{"formula": "Sr2ZnO2Br2", "sg": "C2/m, no. 12", "xc": "AM05", "lowest zone-center optical phonon frequency (negative if imaginary) [1/cm]": 62.43}
{"formula": "In5N4P", "sg": "R3m, no. 160", "case": "uniaxial strain ε = -1.5% along [0001]", "xc": "r2SCAN", "lowest zone-center optical phonon frequency (negative if imaginary) [1/cm]": 38.25}
{"formula": "MgScZnNi", "sg": "F-43m, no. 216", "xc": "SOGGA", "lowest zone-center optical phonon frequency (negative if imaginary) [1/cm]": 103.0}
{"formula": "W8Al3C", "sg": "P422", "xc": "PET-OMat-S (machine-learned potential)", "lowest zone-center optical phonon frequency (negative if imaginary) [1/cm]": 61.17}
{"formula": "Mg3ZnO4", "sg": "P4/mmm, no. 123", "xc": "PBEsol", "lowest zone-center optical phonon frequency (negative if imaginary) [1/cm]": 146.2, "κ_l,avg (300 K) [W m-1 K-1]": 19.49, "in-plane (⊥ c) lattice thermal conductivity at room temperature [W m-1 K-1]": 21.78, "c-axis lattice thermal conductivity at room temperature [W m-1 K-1]": 14.91, "isotropic average of the lattice thermal conductivity tensor at room temperature in the absence of isotopic disorder [W m-1 K-1]": 20.16}
{"formula": "ZrPtSe3Te", "sg": "P3m1, no. 156", "xc": "r2SCAN+rVV10", "lowest zone-center optical phonon frequency (negative if imaginary) [1/cm]": 25.68}
{"formula": "MgCdCu", "sg": "P4/nmm, no. 129", "xc": "PET-MAD-S 1.6 (machine-learned potential)", "lowest zone-center optical phonon frequency (negative if imaginary) [1/cm]": 68.70}
{"formula": "Pd7Sn", "sg": "Fm-3m, no. 225", "xc": "r2SCAN", "lowest zone-center optical phonon frequency (negative if imaginary) [1/cm]": 70.56, "EPC constant λ": 0.206, "mean free path of electrons at room temperature [nm]": 7.119}
{"formula": "SiGe5", "sg": "P-4m2, no. 115", "xc": "r2SCAN", "lowest zone-center optical phonon frequency (negative if imaginary) [1/cm]": 60.84, "κ_l,avg (300 K) [W m-1 K-1]": 41.93, "in-plane (⊥ c) lattice thermal conductivity at room temperature [W m-1 K-1]": 48.68, "c-axis lattice thermal conductivity at room temperature [W m-1 K-1]": 28.42, "isotropic average of the lattice thermal conductivity tensor at room temperature in the absence of isotopic disorder [W m-1 K-1]": 47.20}
{"formula": "Sr2Ca4TeSe5", "sg": "C2, no. 5", "case": "shear strain of +2.25% between the [100] and [010] directions", "xc": "HSE06", "lowest zone-center optical phonon frequency (negative if imaginary) [1/cm]": 82.03}
{"formula": "AuGaO2", "sg": "P63/mmc", "xc": "PBEsol", "lowest zone-center optical phonon frequency (negative if imaginary) [1/cm]": 48.33}
{"formula": "Mg2CoZn2Hg", "sg": "C2/m, no. 12", "case": "using the Mg2CoZn2Cu cell parameters", "xc": "HSE06", "lowest zone-center optical phonon frequency (negative if imaginary) [1/cm]": 41.69}
{"formula": "Sc2Co3Ga", "sg": "R-3m, no. 166", "case": "uniaxial strain ε = +1% along [1-100]", "xc": "PET-OMat-S (machine-learned potential)", "lowest zone-center optical phonon frequency (negative if imaginary) [1/cm]": 95.93}
{"formula": "PbSn5Se6", "sg": "C2/m, no. 12", "xc": "SOGGA11", "lowest zone-center optical phonon frequency (negative if imaginary) [1/cm]": 56.52}
{"formula": "Ir2CuZn3", "sg": "Cmmm, no. 65", "case": "using the Ir2AuZn3 cell parameters", "xc": "HSE06", "lowest zone-center optical phonon frequency (negative if imaginary) [1/cm]": 53.20}
{"formula": "Sc4AuAg3", "sg": "P4/mmm", "xc": "PET-OMat-S (machine-learned potential)", "lowest zone-center optical phonon frequency (negative if imaginary) [1/cm]": 49.18}
{"formula": "GaAl5P5As", "sg": "Cm, no. 8", "case": "+2% equibiaxial strain in (001)", "xc": "PBEsol", "lowest zone-center optical phonon frequency (negative if imaginary) [1/cm]": 81.75, "average electronic part of the relative permittivity": 9.020, "static refractive index n(0) averaged over directions": 3.003}
{"formula": "In6P3AsSb2", "sg": "P3m1, no. 156", "case": "uniaxial strain ε = -0.5% along [1-100]", "xc": "r2SCAN", "lowest zone-center optical phonon frequency (negative if imaginary) [1/cm]": 26.06}
{"formula": "Ir2Cd3", "sg": "P-3m1, no. 164", "xc": "PET-OMat-S (machine-learned potential)", "lowest zone-center optical phonon frequency (negative if imaginary) [1/cm]": 61.89}
{"formula": "YRh2NiB", "sg": "P4/mmm", "xc": "HSE06", "lowest zone-center optical phonon frequency (negative if imaginary) [1/cm]": 111.4}
{"formula": "Mg4RhCu", "sg": "P4/mmm, no. 123", "xc": "SevenNet-l3i5 (machine-learned potential)", "lowest zone-center optical phonon frequency (negative if imaginary) [1/cm]": 64.96}
{"formula": "Cs2SrH4", "sg": "I4/mmm", "xc": "r2SCAN", "lowest zone-center optical phonon frequency (negative if imaginary) [1/cm]": 42.34}
{"formula": "LiAuF4 (lithium tetrafluoroaurate)", "sg": "I4/mcm, no. 140", "xc": "HSE06", "lowest zone-center optical phonon frequency (negative if imaginary) [1/cm]": -155.8}
{"formula": "ZrTi4NbN6", "sg": "P3m1", "xc": "PET-OMAD-S (machine-learned potential)", "lowest zone-center optical phonon frequency (negative if imaginary) [1/cm]": 101.4}
{"formula": "YRu2Ga2C", "sg": "P4/mmm", "xc": "r2SCAN", "lowest zone-center optical phonon frequency (negative if imaginary) [1/cm]": 105.4}
{"formula": "Au5SiP", "sg": "P4/mmm, no. 123", "xc": "PBEsol", "lowest zone-center optical phonon frequency (negative if imaginary) [1/cm]": 32.42}
{"formula": "Au2Al2SeS3", "sg": "Cm, no. 8", "xc": "PBEsol", "lowest zone-center optical phonon frequency (negative if imaginary) [1/cm]": 50.77, "average electronic part of the relative permittivity": 6.890, "static refractive index n(0) averaged over directions": 2.625}
{"formula": "ScCu4Ga", "sg": "F-43m, no. 216", "xc": "vdW-DF-C09", "lowest zone-center optical phonon frequency (negative if imaginary) [1/cm]": 77.99}
{"formula": "NaAlSe2", "sg": "C2/c, no. 15", "case": "-0.8% equibiaxial strain in (001)", "xc": "r2SCAN", "lowest zone-center optical phonon frequency (negative if imaginary) [1/cm]": 62.83}
{"formula": "LaAgNiZn", "sg": "R3m, no. 160", "xc": "HSE12s", "lowest zone-center optical phonon frequency (negative if imaginary) [1/cm]": 88.37}
{"formula": "Cd2SSe", "sg": "I41/amd, no. 141", "case": "+1.5% equibiaxial strain in (001)", "xc": "PBEsol", "lowest zone-center optical phonon frequency (negative if imaginary) [1/cm]": 41.11}
{"formula": "Cs3KAu2P2", "sg": "Pm, no. 6", "xc": "PET-OMat-S+D3(BJ) (machine-learned potential)", "lowest zone-center optical phonon frequency (negative if imaginary) [1/cm]": 28.20}